Computed values

gaseous Ge(NH2)3, name: triamidogermanium | B2GP-PLYP-D3(BJ)//ωB97X-D3(BJ) (remark: not checked against measurements) | vertical ionization energy: 7.19 eV | adiabatic ionization energy: 6.01 eV | vertical electron affinity: 0.78 eV | adiabatic electron affinity: 1.47 eV | anion vertical detachment energy: 2.02 eV
gaseous RuH(PF3)4, name: hydridotetrakis(trifluorophosphine)ruthenium | ωB97M-V//ωB97X-D3(BJ) (remark: not checked against measurements) | vertical ionization energy: 8.12 eV | adiabatic ionization energy: 7.23 eV | vertical electron affinity: 2.41 eV | adiabatic electron affinity: 3.43 eV | anion vertical detachment energy: 4.62 eV
gaseous FeCl2, name: iron dichloride | B2GP-PLYP-D3(BJ)//ωB97X-D3(BJ) (remark: not checked against measurements) | vertical ionization energy: 10.43 eV | adiabatic ionization energy: 10.28 eV
gaseous ZrCl3, name: zirconium trichloride | B2GP-PLYP-D3(BJ)//ωB97X-D3(BJ) | vertical ionization energy: 8.03 eV
gaseous Sb(OEt), name: ethoxoantimony | B2GP-PLYP-D3(BJ)//ωB97X-D3(BJ) (remark: not checked against measurements) | vertical ionization energy: 7.66 eV | adiabatic ionization energy: 7.49 eV | vertical electron affinity: 0.95 eV | adiabatic electron affinity: 1.08 eV | anion vertical detachment energy: 1.13 eV
gaseous ZnMe(SH), name: methyl(sulfanyl)zinc | PBE0-D3(BJ)//ωB97X-D3(BJ) (remark: not checked against measurements) | vertical ionization energy: 9.41 eV | adiabatic ionization energy: 9.25 eV | adiabatic electron affinity: 0.08 eV | anion vertical detachment energy: 0.94 eV
gaseous GaMe2(OMe), name: methoxodimethylgallium | CCSD(T)//ωB97X-D3(BJ) (remark: not checked against measurements) | vertical ionization energy: 9.89 eV | adiabatic ionization energy: 9.03 eV
gaseous HNiPr2, name: diisopropylamine | CCSD(T)//ωB97X-D3(BJ) | vertical ionization energy: 8.51 eV | adiabatic ionization energy: 7.82 eV
gaseous Ir(EtCp)(C2H4)2, name: (ethylcyclopentadienyl)bis(ethylene)iridium | ωB97M-V//ωB97X-D3(BJ) (remark: not checked against measurements) | vertical ionization energy: 7.41 eV | adiabatic ionization energy: 6.83 eV
gaseous B(GeH3)Cl2, name: dichloro(germyl)borane | r²SCAN-D4//ωB97X-D3(BJ) (remark: not checked against measurements) | vertical ionization energy: 10.09 eV | adiabatic ionization energy: 9.31 eV | vertical electron affinity: 0.50 eV | adiabatic electron affinity: 0.94 eV | anion vertical detachment energy: 1.56 eV
gaseous MoBr4, name: molybdenum tetrabromide | B2GP-PLYP-D3(BJ)//ωB97X-D3(BJ) (remark: not checked against measurements) | vertical ionization energy: 8.12 eV | adiabatic ionization energy: 8.10 eV | vertical electron affinity: 2.00 eV | adiabatic electron affinity: 2.67 eV | anion vertical detachment energy: 3.22 eV
gaseous [MgBr2]2, name: magnesium dibromide dimer | B2GP-PLYP-D3(BJ)//ωB97X-D3(BJ) | vertical ionization energy: 10.31 eV